compound & symmetry & functional & E$_{form}$ [eV/atom] \\
\hline
PdCu$_{31}$LuSr$_{15}$O$_{32}$ & Pm, monoclinic & B3LYP & -1.64 \\
Tl4Sr8PdNb11O39F & P4 & r²SCANh & -2.83 \\
Sr$_2$YRuO$_6$ (strontium yttrium ruthenate) & P2$_1$/c, monoclinic & r2SCAN & -2.73 \\
Pt$_2$CuO$_3$ & P2/m, monoclinic & r2SCAN & -0.57 \\
Sc16PoTe8S15 & Cmm2 & HSE06 & -1.83 \\
BeGeO$_3$ & R-3c, rhombohedral & HSE06 & -2.03 \\
In$_2$Bi$_3$O$_2$F$_{11}$ & Pnma, orthorhombic & r²SCAN+rVV10 & -2.51 \\
Au$_9$MgK$_2$ & P-6m2, hexagonal & r2SCAN & -0.30 \\
NbIrTi$_6$Sr$_{16}$O$_{32}$ & P-1, triclinic & r²SCANh & -3.21 \\
InScO & R-3m, rhombohedral & r2SCAN & -2.21 \\
ZrAl2Si & Pmma & r2SCAN & -0.39 \\
Tl2TeO6 & P42/mnm & PBEsol & -0.84 \\